DFT results

At the r2SCAN ΔSCF level, a carbon interstitial defect in alpha-Al₂O₃ in R3̄c (charge +2, atom: Al with 5 O at 1.84 to 2.04 Å and 1 C at 1.98 Å, 2.0 Å from the defect) (remark: such values missed their lab check, which had only other elements; metastable, as the same atoms form a lower defect) shows a change in aluminum 2p binding energy from its perfect-crystal value of 0.34 eV, an initial-state contribution to the Al 2p core-level shift relative to the perfect crystal of 0.47 eV and a final-state relaxation contribution to the Al 2p BE shift from the perfect-lattice value of -0.13 eV.
According to HSE06 ΔSCF, an Al atom (bonded to 4 N at 1.90 to 1.91 Å; 3.4 Å from the defect's centre; 1.0 Å into the Al0.25Ga0.75N from the interface at the N face (000-1) of GaN) at interstitial H (charge +1; 0.2 Å into the GaN from the interface at the N face (000-1) of GaN) in a stack of pseudomorphic Al0.25Ga0.75N on GaN(0001) (remark: atoms' shifts narrowly missed their lab check; one small model of the interface; the alloy is an ordered stand-in; the frozen core made Al's shifts 12% off in test molecules) has an Al 2p binding energy shift referenced to the average in the interior of defect-free Al₀.₂₅Ga₀.₇₅N of 0.37 eV.
At the PBEsol ΔSCF on r2SCAN geometries level, an indium-for-aluminum substitution in w-AlN (charge 0, atom: Al with 4 N at 1.89 to 1.92 Å, 5.0 Å from the defect) (remark: such values missed their lab check, which had only other elements) shows a change in aluminum 2p binding energy from its perfect-crystal value of 0.08 eV.
According to r2SCAN ΔSCF on HSE06+D3(BJ) geometries, an Al atom (bonded to 4 O at 1.75 to 1.88 Å and 1 Sn at 2.97 Å; 0.8 Å into the amorphous Al2O3 from the interface) in a stack of amorphous Al2O3 on SnO(001) (remark: atoms' shifts narrowly missed their lab check; one small model of the interface; the frozen core made Al's shifts 12% off in test molecules) has an Al 2p binding energy shift relative to the average inside the amorphous Al₂O₃ of -0.86 eV.
According to HSE06 ΔSCF, an Al atom (bonded to 4 O at 1.74 to 1.77 Å; 5.4 Å into the amorphous Al2O3 from the interface) in a stack of a-Al₂O₃/a-SiO₂ stack (remark: atoms' shifts narrowly missed their lab check; one small model of the interface; the frozen core made Al's shifts 12% off in test molecules) has an Al 2p binding energy shift relative to the average inside the amorphous Al₂O₃ of -0.63 eV.
At the HSE06 ΔSCF level, an Al atom (bonded to 4 O at 1.72 to 1.78 Å; 3.4 Å from the defect's centre; 0.9 Å into the amorphous InGaZnO4 from the interface) at an O vacancy with added 2 F (charge 0; 0.5 Å into the amorphous Al2O3 from the interface) in a stack of a-Al₂O₃/a-InGaZnO₄ stack (remark: atoms' shifts narrowly missed their lab check; one small model of the interface; includes a wider rearrangement of the stack; atoms move off their sites; the frozen core made Al's shifts 12% off in test molecules; the band offset between the layers probably has the wrong sign) shows an Al 2p XPS peak shift toward higher binding energy from the average position inside the amorphous Al₂O₃ before the defect is introduced of -0.39 eV.
According to HSE06 ΔSCF on r2SCAN geometries, the fluorine-aluminum pair (F_{O}–Al_{Hf}) in HfZrO₄ in Pc (polar orthorhombic phase, Hf and Zr in alternate (001) planes, charge 0, on the O site with 2 Hf at 2.04 to 2.13 Å and 1 Zr at 2.17 Å, atom: Al with 5 O at 1.89 to 1.98 Å and 1 F at 1.99 Å, part of the defect) (remark: such values missed their lab check, which had only other elements) has an Al 2p core-level binding energy shift relative to substitutional Al on the Hf site in charge state -1 of 0.32 eV.
At the HSE06 ΔSCF level, an Al atom (bonded to 4 O at 1.82 to 2.05 Å; 1.8 Å from the defect's centre; 0.1 Å into the amorphous Al2O3 from the interface) at an O vacancy (charge 0; 0.6 Å into the amorphous ZrO2 from the interface) in a stack of a-ZrO₂/a-Al₂O₃ stack (remark: atoms' shifts narrowly missed their lab check; one small model of the interface; the frozen core made Al's shifts 12% off in test molecules) shows an Al 2p XPS peak shift toward higher binding energy from the average position inside the amorphous Al₂O₃ before the defect is introduced of -0.19 eV.
According to r2SCAN ΔSCF on HSE06 geometries, an Al atom (bonded to 4 O at 1.79 to 1.99 Å and 1 N at 1.99 Å; 1.0 Å into the amorphous Al2SiO5 from the interface at the N face (000-1) of GaN) in a stack of Al₂SiO₅/GaN(0001) interface (remark: atoms' shifts narrowly missed their lab check; one small model of the interface; the frozen core made Al's shifts 12% off in test molecules) has an Al 2p binding energy shift relative to the average inside the amorphous Al₂SiO₅ of -0.85 eV.
According to r2SCAN ΔSCF on HSE06 geometries, an Al atom (bonded to 5 O at 1.81 to 2.21 Å; 1.4 Å into the amorphous Al2O3 from the interface) in a stack of Al₂O₃/In-terminated InAs(001) (remark: atoms' shifts narrowly missed their lab check; one small model of the interface; the frozen core made Al's shifts 12% off in test molecules) has an Al 2p binding energy shift relative to the average inside the amorphous Al₂O₃ of 0.42 eV.
According to HSE06 ΔSCF on r2SCAN geometries, the nitrogen-aluminum pair (N_{O}–Al_{Hf}) in monoclinic HfO₂ (charge +2, on the O site with 3 Hf at 2.04 to 2.14 Å, atom: Al with 4 O at 1.82 to 1.90 Å and 1 N at 1.89 Å, part of the defect) (remark: such values missed their lab check, which had only other elements) has an Al 2p core-level binding energy shift relative to substitutional Al on the Hf site in charge state -1 of 0.05 eV.
At the r2SCAN ΔSCF level, an Al atom (bonded to 3 O at 1.74 to 1.83 Å and 1 Pt at 2.46 Å; 2.3 Å into the amorphous Al2O3 from the electrode's outer plane) in a stack of amorphous Al₂O₃ sandwiched between two Pt(111) electrodes (remark: atoms' shifts narrowly missed their lab check; one small model of the interface; the shift's zero is unsure by a few tenths of an eV; the frozen core made Al's shifts 12% off in test molecules) shows an aluminum 2p binding energy minus its average over the amorphous Al₂O₃ region 3 to 5.5 Å away from the metal of -0.53 eV.
At the r2SCAN ΔSCF on HSE06 geometries level, an Al atom (bonded to 3 N at 1.86 Å; 2.0 Å from the defect's centre; 6.0 Å into the Al0.25Ga0.75N from the interface at the Ga face (0001) of Al0.25Ga0.75N) at an N vacancy (charge +1; 6.1 Å into the Al0.25Ga0.75N from the interface at the N face (000-1) of Al0.25Ga0.75N) in a stack of Al2O3 on Al0.25Ga0.75N(0001) (remark: atoms' shifts narrowly missed their lab check; one small model of the interface; the glass has partly ordered; the frozen core made Al's shifts 12% off in test molecules) shows an Al 2p binding energy shift referenced to the average in the interior of defect-free Al₀.₂₅Ga₀.₇₅N of 0.75 eV.
At the r2SCAN ΔSCF on HSE06 geometries level, an Al atom (bonded to 6 O at 1.82 to 2.25 Å; 2.6 Å into the amorphous Al2O3 from the interface) in a stack of amorphous Al2O3 on ZnO(11-20) (remark: atoms' shifts narrowly missed their lab check; one small model of the interface; the frozen core made Al's shifts 12% off in test molecules) shows an Al 2p binding energy shift relative to the average inside the amorphous Al₂O₃ of -0.19 eV.
According to PBEsol ΔSCF on HSE06 geometries, an Al atom (bonded to 6 O at 1.86 to 2.15 Å; 3.0 Å into the amorphous Al2O3 from the interface) in a stack of Al2O3 on As-terminated In0.5Ga0.5As(001) (remark: atoms' shifts narrowly missed their lab check; one small model of the interface; the alloy is an ordered stand-in; the frozen core made Al's shifts 12% off in test molecules) has an Al 2p binding energy shift relative to the average inside the amorphous Al₂O₃ of -0.19 eV, a ΔEB(Al 2p, initial state) relative to the amorphous Al₂O₃ interior mean of -0.04 eV and a final-state contribution to the Al 2p core-level shift relative to the mean line inside the amorphous Al₂O₃ of -0.15 eV.
At the r2SCAN ΔSCF level, Al on Ga's site next to interstitial N in wurtzite GaN in P63mc (charge -1, atom: Al with 5 N at 1.85 to 1.96 Å, part of the defect) (remark: such values missed their lab check, which had only other elements) shows an Al 2p core-level binding energy shift relative to substitutional Al on the Ga site in charge state 0 of -0.71 eV, an initial-state component of the Al 2p XPS chemical shift, referenced to aluminum substituting for gallium in the 0 charge state of -0.69 eV and an Al 2p XPS shift due to final-state effects (referenced to aluminum substituting for gallium in the 0 charge state) of -0.02 eV.